DFT results

Formula; System; Method; Remark; Result
a-SiO2 with an OH site density of 4.1 sites/nm²; "reaction O-H* + MoCl5 → O-MoCl4* + HCl at a full inhibitor layer of octylphosphonic acid (bound by OctPO3H2 + OH* → PC8H18O3* + H2O; 4.1 per nm²), less one molecule per cell,, supercell area 1.45 nm², p_gas = 10 Pa"; transition-state theory on r2SCAN+rVV10; "not checked against measurements; an unconfirmed saddle; one patch of a glass that a learned potential made; the reference layer relaxed to a lower form; the slab has a lower form; with estimated vibrations"; "Arrhenius activation energy referenced to the adsorbed state at 400 °C 1.02 eV; log10 of the prefactor of the reaction from the adsorbed state in s⁻¹ at 400 °C 11.8; lg(k/s⁻¹) for the reaction starting from the adsorbed state, 400 °C 4.1; common logarithm of the rate coefficient for the reverse process (per second) at 400 °C 1.4; base-10 logarithm of the reactive sticking coefficient, 400 °C -7.7"
bare W(110); inhibitor layer of benzenethiol (bound by PhSH → C6H5S* + ½ H2), 1.48 nm² cell, 0.7 molecules per nm²; r2SCAN+rVV10; -; "fraction of surface area covered by the molecules' vdW spheres 0.28; largest opening diameter 7.6 Å; average adsorbate height above the surface (to the top atom of each molecule) 2.8 Å"
amorphous HfO2 with 6.7 OH per nm²; "reaction [C6H6N]* + Hf(OiPr)4 → OiPr* + [C6H6N]Hf(OiPr)3 (Hf(OiPr)4 = tetraisopropoxohafnium) at a full inhibitor layer of aniline (bound by aniline + OH* → C6H6N* + H2O; 4.2 per nm²), 1.19 nm² cell"; optB88-vdW//r2SCAN+rVV10; "not checked against measurements; one patch of a glass that a learned potential made; the separated products may be too high"; ΔE_rxn (separated reactants → separated products) 0.67 eV
clean Mo(110) surface; "reaction C6H13S* → C6H13* + S* at a full inhibitor layer of hexanethiol (bound by HexSH → C6H13S* + ½ H2; 5.9 per nm²), in-plane cell area 1.54 nm²"; r2SCAN+rVV10; this method missed its lab check on layers' densities and losses; Ea 0.72 eV
amorphous Si3N4 with 4.3 NH2 and 4.3 NH per nm²; "reaction C4H7O2* + H2O → nPrCOOH + OH* at a full inhibitor layer of butanoic acid (bound by nPrCOOH + NH2* → C4H7O2* + NH3; 4.3 per nm²), 1.16 nm² cell, gas at 10 Pa"; transition-state theory on r2SCAN+rVV10; "this method missed its lab check on layers' densities and losses; a higher saddle may lie on the way; a lower path may exist; an unconfirmed saddle; its edge-sharing tetrahedra may be unusually reactive; one patch of a glass that a learned potential made; the loss may only thin the layer; the slab has a lower form; with estimated vibrations"; "base-10 logarithm of the per-site net rate in s⁻¹ at 150 °C, assuming no competing reactions -1.2; base-10 logarithm of the per-site net rate in s⁻¹ at 250 °C, assuming no competing reactions -0.3; base-10 logarithm of the per-site net rate in s⁻¹ at 350 °C, assuming no competing reactions 0.3; base-10 logarithm of the per-site net rate in s⁻¹ at 450 °C, assuming no competing reactions 0.7"
clean Ru(0001) surface; "bis(cyclopentadienyl)nickel adsorbed on a full inhibitor layer of aniline (bound by aniline → C6H6N* + ½ H2; 1.9 per nm²), supercell area 1.57 nm², p_gas = 10 Pa"; transition-state theory on rev-vdW-DF2//r2SCAN+rVV10; "not checked against measurements; with estimated vibrations"; common logarithm of the fraction of sites occupied by the intact molecule at equilibrium at 250 °C, disregarding reactions -6.4
(111) face of TiN with a complete NH adlayer in the bulk-continuation nitrogen sites; reaction N-H* + RuCp2 → N-Ru(C5H5)* + CpH (RuCp2 = bis(cyclopentadienyl)ruthenium), in-plane cell area 0.93 nm²; RPBE//r2SCAN+rVV10; r2SCAN+rVV10 missed its lab check on barriers; "activation barrier relative to the adsorbed state 3.66 eV; energy of the transition state with respect to the separated reactants 3.98 eV"
a-Al2O3 with an OH site density of 7.2 sites/nm²; "reaction MoCl5 → MoCl4* + Cl* at a full inhibitor layer of phenylphosphonic acid (bound by PhPO3H2 + OH* → PC6H6O3* + H2O; 3.6 per nm²), less one molecule per cell,, supercell area 1.11 nm², p_gas = 10 Pa"; transition-state theory on optB88-vdW//r2SCAN+rVV10; "not checked against measurements; an unconfirmed saddle; one patch of a glass that a learned potential made; the reference layer relaxed to a lower form; the slab has a lower form; with estimated vibrations"; lg(k/s⁻¹) for the reaction starting from the adsorbed state, 400 °C -3.2
clean Rh(111) surface; "reaction Ru(tmm)(CO)3 → C7H5O3Ru* + H* (by C-H scission; Ru(tmm)(CO)3 = tricarbonyl(trimethylenemethane)ruthenium) at a full inhibitor layer of (dimethylamino)trimethylsilane (bound by SiMe3(NMe2) → SiC5H14N* + ½ H2; 2.0 per nm²), less one molecule per cell,, in-plane cell area 0.99 nm²"; r2SCAN+rVV10; "not checked against measurements; r2SCAN+rVV10's magnetism here may be an artefact"; "energy of the transition state with respect to the separated reactants -2.91 eV; transition-state destabilization by the inhibitor (positive if raised), inhibited minus uninhibited surface at their respective best sites 0.61 eV; energy of the adsorbed products relative to the separated reactants -3.53 eV"
clean Si(100)-p(2×2) with buckled dimers vs. amorphous HfO2 with 6.7 OH/nm²; initial uptake of Si2H6 with no inhibitor, precursor pressure at the surface 10 Pa; transition-state theory on HSE06-D3(BJ)//r2SCAN+rVV10 (no better than guessing on published processes); "r2SCAN+rVV10 missed its lab check on sticking probabilities; first steps on ideal surfaces, not a film's selectivity; one patch of a glass that a learned potential made; the limits are for a further step that takes 1 s or no time; this approach missed its lab check on selectivity"; "lower-limit uptake-rate ratio of bare silicon to HfO2 at 500 °C (log10 scale) 2.4; lower-limit uptake-rate ratio of bare silicon to HfO2 at 600 °C (log10 scale) 1.5; upper limit of log10 selectivity (ratio of uptake rates) for bare Si over HfO2 at 500 °C 3.8; upper limit of log10 selectivity (ratio of uptake rates) for bare Si over HfO2 at 600 °C 3.4"
Ge(100)-(2×1), with one H on each dimer atom; reaction PCl3 → PCl2* + Cl*, 1.28 nm² cell, gas at 10 Pa; transition-state theory on HSE06-D3(BJ)//r2SCAN+rVV10; "r2SCAN+rVV10 missed its lab check on sticking probabilities; a structure isn't fully relaxed; an approximate top, which may be no true saddle; other bonds change too; the saddle may be that of another motion"; lg(k/s⁻¹) for the reaction starting from the adsorbed state, 250 °C -1.2
disordered RuO2 layer on Ru(0001), with 3.8 OH per nm² (a model of ruthenium's native oxide); "HfCl4 adsorbed on a full inhibitor layer of 3-hexyne (bound by hexyne → C6H10*; 0.6 per nm²), in-plane cell area 1.57 nm²"; optB88-vdW//r2SCAN+rVV10; "not checked against measurements; its electronic state is in doubt; one patch of a glass that a learned potential made"; molecular E_ads, negative for exothermic adsorption -2.39 eV
amorphous MoO3 slab with a surface OH density of 4.1 per nm², modeling the native oxide on molybdenum; "reaction Ru(tmm)(CO)3 → Ru(tmm)(CO)2* + CO (Ru(tmm)(CO)3 = tricarbonyl(trimethylenemethane)ruthenium) at a full inhibitor layer of aniline (bound by aniline + OH* → C6H6N* + H2O; 2.7 per nm²), less one molecule per cell,, in-plane cell area 1.46 nm²"; r2SCAN+rVV10; "not checked against measurements; a structure isn't fully relaxed; one patch of a glass that a learned potential made"; "energy of the adsorbed products relative to the separated reactants 0.40 eV; ΔE_rxn (separated reactants → separated products) 0.64 eV"
clean Cu(111) surface; "reaction Ru(chd)(CO)3 → Ru(chd)(CO)2* + CO* (Ru(chd)(CO)3 = tricarbonyl(1,3-cyclohexadiene)ruthenium) at a full inhibitor layer of pyridine (bound by pyridine → C5H4N* + ½ H2; 4.7 per nm²), less one molecule per cell,, in-plane cell area 1.48 nm²"; rev-vdW-DF2//r2SCAN+rVV10; "not checked against measurements; an unconfirmed saddle; the inhibitors move aside, over an unknown barrier"; "energy of the transition state with respect to the separated reactants 1.30 eV; activation barrier relative to the adsorbed state 1.87 eV; transition-state destabilization by the inhibitor (positive if raised), inhibited minus uninhibited surface at their respective best sites 1.73 eV"
wurtzite CoO(0001) with 5.7 bridging OH per nm² (a model of cobalt's native oxide); reaction OH* + EtOH → OEt* + H2O (EtOH = ethanol), 1.40 nm² cell, gas at 10 Pa; transition-state theory on HSE06-D3(BJ)//r2SCAN+rVV10; "r2SCAN+rVV10 missed its lab check on sticking probabilities; an upper limit; no saddle was found"; base-10 logarithm of the reactive sticking coefficient, 250 °C 0.0
a-InGaZnO4 with an OH site density of 6.9 sites/nm²; "reaction O-H* + Ru(EtCp)2 → O-Ru(EtCp)* + EtCpH (Ru(EtCp)2 = bis(ethylcyclopentadienyl)ruthenium) at a full inhibitor layer of aniline (bound by aniline + OH* → C6H6N* + H2O; 4.3 per nm²), in-plane cell area 1.16 nm²"; r2SCAN+rVV10; "not checked against measurements; one patch of a glass that a learned potential made; the slab has a lower form"; "energy of the adsorbed products relative to the separated reactants 2.98 eV; ΔE_rxn (separated reactants → separated products) 2.75 eV"
Si-OH/Ge-H-terminated Si0.5Ge0.5(100), every dimer having OH on its Si and H on its Ge, on alternate sides of the row; "reaction Ru(tmm)(CO)3 → Ru(tmm)(CO)2* + CO (Ru(tmm)(CO)3 = tricarbonyl(trimethylenemethane)ruthenium) at a full inhibitor layer of (dimethylamino)trimethylsilane (bound by SiMe3(NMe2) + H* → SiC3H9* + C2H7N; 3.3 per nm²), in-plane cell area 1.22 nm²"; HSE06-D3(BJ)//r2SCAN+rVV10; "not checked against measurements; from a constrained structure, not a true saddle; one random arrangement of the alloy"; "energy of the transition state with respect to the separated reactants 5.89 eV; activation barrier relative to the adsorbed state 6.37 eV; transition-state destabilization by the inhibitor (positive if raised), inhibited minus uninhibited surface at their respective best sites 4.85 eV"
hydroxylated wurtzite ZnO(0001), with 5.6 bridging OH per nm²; reaction O-H* + MoCl5 → O-MoCl4* + HCl, 1.08 nm² cell, gas at 10 Pa; transition-state theory on r2SCAN+rVV10; "this method missed its lab check on sticking probabilities; a higher saddle may lie on the way; includes a rearrangement of the surface; the polar slab has an unscreened field; the saddle may be that of another motion; with estimated vibrations"; "base-10 logarithm of the per-site net rate in s⁻¹ at 150 °C, assuming no competing reactions -6.0; base-10 logarithm of the per-site net rate in s⁻¹ at 250 °C, assuming no competing reactions -2.3; base-10 logarithm of the per-site net rate in s⁻¹ at 350 °C, assuming no competing reactions 0.2; base-10 logarithm of the per-site net rate in s⁻¹ at 450 °C, assuming no competing reactions 2.0"
Cu2O(100) with 5.6 bridging OH per nm² (a model of copper's native oxide), carrying the product of CoCp(CO)2 → C7H4CoO2* + H* (by C-H scission); reaction Co(CO)2(C5H4)* + H2 → Co(CO)(C5H4)(H2)* + CO (with the co-reactant's H-H bond parted), in-plane cell area 1.43 nm²; HSE06-D3(BJ)//r2SCAN+rVV10; "not checked against measurements; a higher saddle may lie on the way; a spin crossing wasn't calculated; an approximate top, which may be no true saddle; its electronic state is in doubt; the precursor's own reaction is doubtful"; "activation barrier relative to the adsorbed state 1.67 eV; energy of the transition state with respect to the separated reactants 1.54 eV"
uncovered cubic TaN(100) in a distorted form; trichloro(cyclopentadienyl)hafnium adsorbed, in-plane cell area 1.54 nm²; transition-state theory on r2SCAN+rVV10; "not checked against measurements; a structure isn't fully relaxed; its electronic state is in doubt; the ideal slab's distortion is peculiar to this cell"; "Arrhenius activation energy Ea,des for desorption of the intact molecule, T = 250 °C 3.57 eV; log10 A (s⁻¹), molecular desorption, 250 °C 19.4; log10 of the rate constant for non-dissociative desorption in s⁻¹ at 150 °C -23.1; log10 of the rate constant for non-dissociative desorption in s⁻¹ at 250 °C -15.0; log10 of the rate constant for non-dissociative desorption in s⁻¹ at 350 °C -9.5; log10 of the rate constant for non-dissociative desorption in s⁻¹ at 450 °C -5.5"
adsorbate-free (111) surface of CoSi2 whose outermost trilayer is Si-Co-Si; reaction RuO4 → RuO3* + O* (with further changes of bonds), supercell area 1.10 nm², p_gas = 10 Pa; transition-state theory on rev-vdW-DF2//r2SCAN+rVV10; "this method missed its lab check on sticking probabilities; a higher saddle may lie on the way; a structure isn't fully relaxed; other bonds change too"; "base-10 logarithm of the per-site net rate in s⁻¹ at 150 °C, assuming no competing reactions 4.3; base-10 logarithm of the per-site net rate in s⁻¹ at 250 °C, assuming no competing reactions 4.3; base-10 logarithm of the per-site net rate in s⁻¹ at 350 °C, assuming no competing reactions 4.2; base-10 logarithm of the per-site net rate in s⁻¹ at 450 °C, assuming no competing reactions 4.2"
OH/4H-SiC(0001) (one OH on every first-layer Si); "reaction Ru(PhEt)(Et-chd) → Ru(PhEt)* + Et-chd (with further changes of bonds; Ru(PhEt)(Et-chd) = (1-ethyl-1,4-cyclohexadiene)(ethylbenzene)ruthenium), supercell area 0.98 nm², p_gas = 10 Pa"; transition-state theory on HSE06-D3(BJ)//r2SCAN+rVV10; "r2SCAN+rVV10 missed its lab check on sticking probabilities; a lower path may exist; crowded by its periodic images; from a constrained structure, not a true saddle; on the hexagonally stacked one of this polytype's two terraces; with estimated vibrations"; "Arrhenius activation energy referenced to the adsorbed state at 250 °C 2.68 eV; lg(k/s⁻¹) for the reaction starting from the adsorbed state, 250 °C -13.0"
a-Ta2O5 with an OH site density of 4.7 sites/nm²; "reaction O-[C5H13O2Si]* + MoCl5 → O-MoCl4* + [C5H13O2Si]Cl at a full inhibitor layer of trimethoxy(propyl)silane (bound by Si(nPr)(OMe)3 + H* → SiC5H13O2* + CH4O; 1.6 per nm²), less one molecule per cell,, in-plane cell area 1.27 nm²"; r2SCAN+rVV10; "not checked against measurements; a higher saddle may lie on the way; from a constrained structure, not a true saddle; one patch of a glass that a learned potential made; the slab has a lower form"; "energy of the transition state with respect to the separated reactants 1.52 eV; activation barrier relative to the adsorbed state 2.93 eV"
amorphous WO3 with 4.1 OH per nm² (a model of tungsten's native oxide), carrying the product of Ru(PhEt)(Et-chd) → Ru(PhEt)* + Et-chd; reaction Ru(PhEt)* + H2 → RuH(PhEt)* + H* (with that H on an atom that held the fragment), in-plane cell area 1.46 nm²; HSE06-D3(BJ)//r2SCAN+rVV10; "not checked against measurements; its electronic state is in doubt; one patch of a glass that a learned potential made; the precursor's own reaction is doubtful"; energy of the adsorbed products relative to the separated reactants -0.35 eV